Simulation summary

With r²SCAN+U, we obtain for triclinic Ba2ClCo4O7 (P-1) an average QTAIM atomic volume of Ba of 25.3 Å3, an average QTAIM atomic volume of Co of 8.1 Å3, an average QTAIM atomic volume of Cl of 37.6 Å3 and an average QTAIM atomic volume of O of 11.9 Å3.